At the DFT (PBEsol) level, an As-for-S substitution (AsS) (site 2 of 3) in magnesium sulphide in P6$_{3}$mc, #186 (1 out of 24) (remark: doubtful: the moment doesn't fit the electron count, so bands are partly filled on this k-mesh) shows a computed max. energy gap near E$_{F}$ of 2.031 eV and a computed E$_{gap}$ (HOMO-LUMO) of 0.000 eV. At the DFT (r2SCAN) level, Ba$_{3}$S$_{2}$Se$_{2}$Sr$_{3}$Te$_{2}$ in P2/m, #10 shows a mass density of 4.527 g/cm³, a mean NN distance of 3.222 Å, a unit cell dimension a of 7.992 Å, a unit cell dimension b of 4.650 Å, a unit-cell parameter c of 11.37 Å and an interaxial angle β in the conventional cell of 90.67 °. At the hybrid DFT (HSE06) level, a (101) slab of trimanganese dinitride (thickness ≈ 11 Å, Fe substituted for the outermost Mn) (remark: doubtful) shows a work function φ of 4.28 eV. At the DFT (r2SCAN) level, the (100) surface of Nb3Ge2 in P4/mbm (10.2 Å film) shows a mean NN distance of 2.620 Å, a slab thickness between the outermost nuclei of 8.951 Å and a shortest interatomic distance d$_{min}$ of 2.570 Å. At the BEEF-vdW level, BiSc$_{4}$Se$_{3}$ in Pmmm, #47 shows a mean density of states in a window of roughly ±0.4 eV centred on E$_{F}$ of 0.637 states/eV per atom. At the DFT (r2SCAN) level, a Hf-for-Ta substitution (HfTa) (next to 12 Co, 1 Ta and 3 W) in Co$_{8}$Ta$_{3}$W in P3m1, #156 (1 out of 9) shows a unit cell dimension a of 4.699 Å, a unit-cell parameter c of 7.684 Å, an average distance from the dopant site to its 16 nearest neighbors of 2.806 Å and a volume change per atom of 0.569 %. According to DFT (r2SCAN), the (100) surface of SrAg2GaS4 in I-42m (6.7 Å film) has a specific surface energy of 0.46 J m⁻². According to r2SCAN+rVV10, W substituting for V (site 2 of 2) in Ta3NbV2C6 in P3m1 (1 in 8) (remark: doubtful: the cells may differ in a second way, such as a distortion that only some of them made, so their differences needn't come from the stated change) has a mean density of states in a window of roughly ±0.4 eV centred on E$_{F}$ of 0.366 states/eV per atom. At the hybrid DFT (HSE06) level, the (100) facet of AuPtW in P4/nmm, #129 (4.2 Å slab) shows a work function φ of 4.81 eV. According to v2-sregTM, a (001) slab of Sb$_{5}$Sc$_{4}$Ti (~14 Å slab cut parallel to {100} of the cubic parent structure, with Y occupying the outermost Sc sites) has a computed energy band gap of 0.00 eV. According to DFT (r2SCAN), the (110) facet of Al$_{2}$Au$_{7}$Mg in I4/mmm, #139 (6.4 Å slab) has a mean NN distance of 2.633 Å, a slab thickness between the outermost nuclei of 4.354 Å and a shortest interatomic distance d$_{min}$ of 2.565 Å. According to DFT (PBEsol), a (110) film of Pt3Pd2 (about 8 Å thick ({100} on the underlying cubic axes)) has a work function φ of 5.50 eV. At the DFT (r2SCAN) level, a Mo-for-I substitution (MoI) (site 1 of 2) in AuI$_{4}$O$_{12}$Rb in C2, #5 (1 out of 8) shows a total spin moment m$_{s}$ of the cell of 1.001 Bohr magnetons and a largest on-site spin moment of 0.434 Bohr magnetons. According to hybrid DFT (HSE06), the (10-11) facet of IrRh$_{4}$ in R-3m, #166 (4.6 Å slab) has a work function φ of 5.20 eV. According to RS-DDH, BaBrN$_{3}$ in P2$_{1}$/m, #11 has an onset of the high-absorption region (α ≥ 10/μm) of 6.678 eV, a reflectance (589 nm) of 8.836 %, a 589 nm refractive index of 1.846, an extinction coefficient at 589 nm of 0.000, a 193 nm refractive index of 2.560 and an extinction coefficient at 193 nm of 0.018. According to DFT (PBEsol), B$_{2}$Mn$_{2}$Zr in I4/mmm, #139 has a mean density of states in a window of roughly ±0.4 eV centred on E$_{F}$ of 0.741 states/eV per atom, a spin polarisation in the vicinity of the Fermi level of 42.32 % and a largest on-site spin moment of 1.019 Bohr magnetons. According to HSEsol, Ba$_{3}$In$_{8}$La$_{2}$Sr$_{3}$ in I4/mmm, #139 has an atomic volume of 33.5 Å^3/atom. At the HSE03 level, the (10-11) facet of As$_{2}$O$_{6}$Sr in P6$_{3}$/mcm, #193 (3.9 Å slab) (remark: doubtful: it includes the strain energy of another functional's geometry) shows a specific surface energy of 0.61 J m⁻². At the optPBE-vdW level, a neutral Rh-on-Co antisite in RhCo2 in Fd-3m (24-atom cell) shows a mean density of states in a window of roughly ±0.4 eV centred on E$_{F}$ of 1.273 states/eV per atom, a spin polarisation in the vicinity of the Fermi level of -54.95 %, a total spin moment m$_{s}$ of the cell of 35.69 Bohr magnetons and a largest on-site spin moment of 1.835 Bohr magnetons. According to DFT (PBEsol), BrCdCl$_{3}$Na$_{2}$ in Amm2, #38 has a mass density of 3.210 g/cm³, a mean NN distance of 2.699 Å, a unit cell dimension a of 3.919 Å, a unit cell dimension b of 11.54 Å, a unit-cell parameter c of 7.885 Å and an average distance between Br and its 4 nearest neighbours of 2.875 Å. According to SevenNet-l3i5 (machine-learned potential), Mo$_{5}$Ti$_{3}$ in C2/m, #12 (remark: without LO-TO splitting) has an ω$_{max}$(Γ) of 230 cm⁻¹. At the DFT (PBEsol) level, the (100) facet of ordered Mg$_{0.5}$Hg$_{0.5}$S in Pna2$_{1}$, #33 (7.1 Å slab) shows a specific surface energy of 0.37 J m⁻². At the DFT (PBEsol) level, the (100) facet of Bi$_{2}$Co$_{2}$ScTa in Pmn2$_{1}$, #31 (8.6 Å slab) (remark: doubtful: the gap is so narrow that the bands may be crossed or inverted) shows a computed energy band gap of 0.12 eV. At the AM05 level, a neutral Ge-on-Nb antisite in NbGe2 in P6422 (27-atom cell) shows a mean density of states in a window of roughly ±0.4 eV centred on E$_{F}$ of 0.367 states/eV per atom. According to DFT (r2SCAN), a Te-for-P substitution (Te$_\text{P}$) in P$_{3}$V$_{5}$ in P6$_{3}$/mcm, #193 (1 out of 12) has a substitution energy E$_{sub}$ of 3.81 eV. According to hybrid DFT (HSE06), Cr substituting for Sn in La2Sn2O7 in Fd-3m (1 in 8) has a unit cell dimension a of 10.64 Å, an average distance from the dopant site to its 6 nearest neighbors of 1.958 Å and a volume change per atom of -1.529 %. According to DFT (LDA), a neutral Ca vacancy (VCa) in CaITeTl in R3m, #160 (28-site supercell, all Δμ = 0 relative to the elemental phases) (remark: doubtful: it includes the strain energy of another functional's geometry) has a formation energy E$_{f}$ of 5.29 eV. According to DFT (r2SCAN), the (11-20) facet of MoN$_{4}$WZn$_{2}$ in P-6m2, #187 (7.2 Å slab) has a mean NN distance of 1.912 Å, a slab thickness between the outermost nuclei of 6.586 Å and a shortest interatomic distance d$_{min}$ of 1.826 Å. According to DFT (r2SCAN), CuRhSi$_{2}$Zr in I-4m2, #119 has an atomic volume of 14.7 Å^3/atom. At the HSEsol level, the (001) facet of dibarium germanate in I4/mmm, #139 (6.5 Å slab) shows a computed energy band gap of 3.18 eV. At the LAK level, Ge6TeSe5 in Cm (remark: doubtful) shows an electron band mass of 0.25 mₑ. According to r2SCAN+rVV10, a neutral Co vacancy in Ru2CoPtAl4 in Cmmm (32-atom cell, from the pure elements) has a formation energy E$_{f}$ of 1.37 eV.